Simulation summary

[DFT-PBEsol] Al4InAs4Sb (No. 119), lattice parameters set to GaAl4As4Sb values: elastic stiffness constant C13 = 62.41 GPa, elastic stiffness constant C33 = 104.2 GPa, elastic stiffness constant C44 = 43.81 GPa, Voigt-Reuss-Hill Poisson ratio ν_VRH = 0.310, longitudinal sound speed in the polycrystalline material = 5.237 km/s, polycrystalline shear wave velocity = 2.747 km/s
[r²SCAN+D3(BJ)] AlGaTe2 (No. 187): elastic stiffness constant C13 = 8.06 GPa, elastic stiffness constant C33 = 26.43 GPa, elastic stiffness constant C44 = 8.09 GPa, Voigt-Reuss-Hill Poisson ratio ν_VRH = 0.239
[DFT-HSE06] CaZn2Ga (R-3m), on the lattice of CaCu2Ga: elastic stiffness constant C13 = 41.27 GPa, elastic stiffness constant C33 = 63.99 GPa, elastic stiffness constant C44 = 26.14 GPa, Voigt-Reuss-Hill Poisson ratio ν_VRH = 0.310, longitudinal sound speed in the polycrystalline material = 4.384 km/s, polycrystalline shear wave velocity = 2.299 km/s
[DFT-PBEsol] CaBeAsH (P3m1), on the lattice of CaBePH: elastic stiffness constant C13 = 43.10 GPa, elastic stiffness constant C33 = 119.3 GPa, elastic stiffness constant C44 = 68.88 GPa, Voigt-Reuss-Hill Poisson ratio ν_VRH = 0.202, longitudinal sound speed in the polycrystalline material = 6.737 km/s, polycrystalline shear wave velocity = 4.117 km/s
[DFT-PBEsol] IrPt4Ni3 (I4/mmm): elastic stiffness constant C13 = 212.3 GPa, elastic stiffness constant C33 = 356.0 GPa, elastic stiffness constant C44 = 141.5 GPa, maximum local spin moment = 0.496 Bohr magnetons, Voigt-Reuss-Hill Poisson ratio ν_VRH = 0.317, longitudinal sound speed in the polycrystalline material = 4.825 km/s
[DFT-PBEsol] TiS (No. 187): elastic stiffness constant C13 = 101.1 GPa, elastic stiffness constant C33 = 353.4 GPa, elastic stiffness constant C44 = 160.4 GPa, Voigt-Reuss-Hill Poisson ratio ν_VRH = 0.211, longitudinal sound speed in the polycrystalline material = 8.125 km/s, polycrystalline shear wave velocity = 4.919 km/s
[BEEF-vdW] LaCdPS (R-3m): elastic stiffness constant C13 = 35.36 GPa, elastic stiffness constant C33 = 81.69 GPa, elastic stiffness constant C44 = 30.44 GPa, Voigt-Reuss-Hill Poisson ratio ν_VRH = 0.301, longitudinal sound speed in the polycrystalline material = 4.187 km/s, polycrystalline shear wave velocity = 2.235 km/s
[DFT-r2SCAN] GaFeTi (No. 107), lattice parameters set to VFeGa values: elastic stiffness constant C13 = 208.8 GPa, elastic stiffness constant C33 = 268.9 GPa, elastic stiffness constant C44 = 96.06 GPa, Voigt-Reuss-Hill Poisson ratio ν_VRH = 0.342, longitudinal sound speed in the polycrystalline material = 6.670 km/s, polycrystalline shear wave velocity = 3.265 km/s
[DFT-r2SCAN] Ni4Co4Mn (No. 139): elastic stiffness constant C13 = 168.8 GPa, elastic stiffness constant C33 = 277.7 GPa, elastic stiffness constant C44 = 137.9 GPa, maximum local spin moment = 3.559 Bohr magnetons, Voigt-Reuss-Hill Poisson ratio ν_VRH = 0.302, longitudinal sound speed in the polycrystalline material = 6.021 km/s
[DFT-r2SCAN] CrOF2 (No. 123) (remark: not the ground state): elastic stiffness constant C13 = 29.16 GPa, elastic stiffness constant C44 = 52.29 GPa, maximum local spin moment = 2.183 Bohr magnetons, Voigt-Reuss-Hill Poisson ratio ν_VRH = 0.269, longitudinal sound speed in the polycrystalline material = 8.712 km/s, polycrystalline shear wave velocity = 4.895 km/s
[DFT-PBEsol] PdNi12Ag3 (P4/mmm): elastic stiffness constant C13 = 164.7 GPa, elastic stiffness constant C33 = 263.3 GPa, elastic stiffness constant C44 = 116.5 GPa, maximum local spin moment = 0.649 Bohr magnetons, Voigt-Reuss-Hill Poisson ratio ν_VRH = 0.315, longitudinal sound speed in the polycrystalline material = 5.573 km/s
[DFT-r2SCAN] PtPdZnGa (P4mm), on the lattice of PtPdAgGa: elastic stiffness constant C13 = 105.2 GPa, elastic stiffness constant C33 = 147.7 GPa, elastic stiffness constant C44 = 39.62 GPa, Voigt-Reuss-Hill Poisson ratio ν_VRH = 0.366, longitudinal sound speed in the polycrystalline material = 3.783 km/s, polycrystalline shear wave velocity = 1.741 km/s